{"compound": "YScIr", "space_group": "P-62m", "system": "(10-10)-oriented surface, film 12.2 angstroms in thickness", "method": "r²SCAN+SOC", "mean density of states in a window of roughly ±0.2 eV centred on E_F [states/eV per atom]": 0.927}
{"compound": "MgIn6Sn2", "space_group": "P-3m1", "system": "(10-11)-oriented surface, film 8.2 angstroms in thickness", "method": "r2SCAN", "remark": "doubtful", "mean density of states in a window of roughly ±0.2 eV centred on E_F [states/eV per atom]": 0.396}
{"compound": "BaEu2NiO5", "space_group": "Immm", "system": "(100)-oriented surface, film 3.8 angstroms in thickness", "method": "PBEsol", "mean density of states in a window of roughly ±0.2 eV centred on E_F [states/eV per atom]": 1.571, "spin polarization near E_F [%]": 100, "maximum spin magnetic moment on a single atom [μB]": 6.260}
{"compound": "ordered Ba0.5Sr0.25Ca0.25", "space_group": "R3m", "system": "(11-20)-oriented surface, film 6.2 angstroms in thickness", "method": "rev-vdW-DF2", "remark": "doubtful: the cells may differ in a second way, such as a distortion that only some of them made, so their differences needn't come from the stated change", "mean density of states in a window of roughly ±0.2 eV centred on E_F [states/eV per atom]": 1.627}
{"compound": "Co3Si", "space_group": "I4/mmm", "method": "EV93", "mean density of states in a window of roughly ±0.2 eV centred on E_F [states/eV per atom]": 1.115, "average electron speed at the Fermi level [10⁵ m/s]": 2.272, "spin polarization near E_F [%]": -60.34, "maximum spin magnetic moment on a single atom [μB]": 1.369}
{"compound": "Pd7SnGe2", "space_group": "I4/mmm", "method": "rev-vdW-DF2", "mean density of states in a window of roughly ±0.2 eV centred on E_F [states/eV per atom]": 0.364}
{"compound": "CaLa2Pt2PdSn3", "space_group": "Amm2", "system": "(010)-oriented surface, film 13.1 angstroms in thickness", "method": "vdW-DF2", "mean density of states in a window of roughly ±0.2 eV centred on E_F [states/eV per atom]": 0.535}
{"compound": "PtSeTe", "space_group": "P21/m", "method": "r2SCAN", "mean density of states in a window of roughly ±0.2 eV centred on E_F [states/eV per atom]": 0.313}
{"compound": "Zr2TiC2", "space_group": "C2/m", "system": "(010) surface, 4.7 Å film", "method": "PBEsol", "mean density of states in a window of roughly ±0.2 eV centred on E_F [states/eV per atom]": 0.721}
{"compound": "La2AlSi", "space_group": "Amm2", "system": "(010)-oriented surface, film 6.7 angstroms in thickness", "method": "PBEsol+SOC", "mean density of states in a window of roughly ±0.2 eV centred on E_F [states/eV per atom]": 1.253}
{"compound": "Ca4YSe5", "space_group": "I4/m", "system": "(100)-oriented surface, film 9.2 angstroms in thickness", "method": "HSE06", "remark": "doubtful", "mean density of states in a window of roughly ±0.2 eV centred on E_F [states/eV per atom]": 0.366}
{"compound": "NbCu2", "space_group": "P6/mmm", "method": "HSE06", "mean density of states in a window of roughly ±0.2 eV centred on E_F [states/eV per atom]": 0.216, "average electron speed at the Fermi level [10⁵ m/s]": 6.561}
{"compound": "YbPb", "space_group": "P4/mmm", "system": "(101) surface, 11.0 Å film", "method": "r2SCAN", "remark": "doubtful", "mean density of states in a window of roughly ±0.2 eV centred on E_F [states/eV per atom]": 2.706}
{"compound": "SnGeTe3", "space_group": "P-31m", "system": "nanosheet, 2 monolayers", "method": "r²SCAN+rVV10", "mean density of states in a window of roughly ±0.2 eV centred on E_F [states/eV per atom]": 0.383}
{"compound": "Ti6MoCu", "space_group": "I4/mmm", "method": "SOGGA", "mean density of states in a window of roughly ±0.2 eV centred on E_F [states/eV per atom]": 1.248}
{"compound": "Y3PdZn3Ge2", "space_group": "P-62m", "system": "(10-10)-oriented surface, film 11.8 angstroms in thickness", "method": "r2SCAN", "mean density of states in a window of roughly ±0.2 eV centred on E_F [states/eV per atom]": 0.441}
{"compound": "BaIr2As2", "space_group": "I4/mmm", "system": "(100)-oriented surface, film 6.1 angstroms in thickness", "method": "HISS+SOC", "mean density of states in a window of roughly ±0.2 eV centred on E_F [states/eV per atom]": 0.312}
{"compound": "Ti3In", "space_group": "Pm-3m", "system": "(111) surface, 9.5 Å film", "method": "HSE06", "mean density of states in a window of roughly ±0.2 eV centred on E_F [states/eV per atom]": 0.886}
{"compound": "C49 hafnium digermanide", "system": "(110)-oriented surface, film 7.3 angstroms in thickness", "method": "HSE06", "mean density of states in a window of roughly ±0.2 eV centred on E_F [states/eV per atom]": 0.329}
{"compound": "HfTiNiSi3", "space_group": "Amm2", "system": "(010) surface, 7.4 Å film", "method": "r2SCAN", "mean density of states in a window of roughly ±0.2 eV centred on E_F [states/eV per atom]": 0.633}
{"compound": "Ge2C", "space_group": "I-4m2", "system": "(100)-oriented surface, film 5.2 angstroms in thickness", "method": "PBEsol", "mean density of states in a window of roughly ±0.2 eV centred on E_F [states/eV per atom]": 0.524}
{"compound": "Mg3Hf3Zr", "space_group": "P63/m", "system": "(0001)-oriented surface, film 4.9 angstroms in thickness", "method": "r2SCAN", "mean density of states in a window of roughly ±0.2 eV centred on E_F [states/eV per atom]": 1.086}
{"compound": "Y3C2", "space_group": "P-3m1", "system": "(11-20)-oriented surface, film 3.6 angstroms in thickness", "method": "HSE06", "mean density of states in a window of roughly ±0.2 eV centred on E_F [states/eV per atom]": 0.263}
{"compound": "AuSn", "space_group": "Pnma", "system": "(100)-oriented surface, film 17.3 angstroms in thickness", "method": "r²SCAN+rVV10", "mean density of states in a window of roughly ±0.2 eV centred on E_F [states/eV per atom]": 0.421}
{"compound": "Hf2CuGe", "space_group": "P21/m", "system": "(010)-oriented surface, film 7.5 angstroms in thickness", "method": "PBEsol", "mean density of states in a window of roughly ±0.2 eV centred on E_F [states/eV per atom]": 0.749}
{"compound": "NbCoAl", "space_group": "Pnma", "system": "(100)-oriented surface, film 12.1 angstroms in thickness", "method": "PBEsol", "mean density of states in a window of roughly ±0.2 eV centred on E_F [states/eV per atom]": 0.903}
{"compound": "La2InGe", "space_group": "Amm2", "system": "(010)-oriented surface, film 13.9 angstroms in thickness", "method": "LDA", "mean density of states in a window of roughly ±0.2 eV centred on E_F [states/eV per atom]": 1.013}
{"compound": "Ni3Ge", "space_group": "Pmmn", "system": "(100) surface, 8.1 Å film", "method": "r2SCAN", "mean density of states in a window of roughly ±0.2 eV centred on E_F [states/eV per atom]": 0.956}
{"compound": "Ag2In3", "space_group": "P4/mbm", "system": "(100)-oriented surface, film 3.7 angstroms in thickness", "method": "mBEEF", "remark": "doubtful", "mean density of states in a window of roughly ±0.2 eV centred on E_F [states/eV per atom]": 0.419}
{"compound": "ZrW2MoN2", "space_group": "P4mm", "method": "rev-vdW-DF2", "mean density of states in a window of roughly ±0.2 eV centred on E_F [states/eV per atom]": 0.661}
{"compound": "SrCuGe", "space_group": "P63/mmc", "method": "r²SCAN+SOC", "mean density of states in a window of roughly ±0.2 eV centred on E_F [states/eV per atom]": 0.745}
{"compound": "Y2ScIn2", "space_group": "P4/mbm", "system": "(100) surface, 15.6 Å film", "method": "LDA", "mean density of states in a window of roughly ±0.2 eV centred on E_F [states/eV per atom]": 1.182}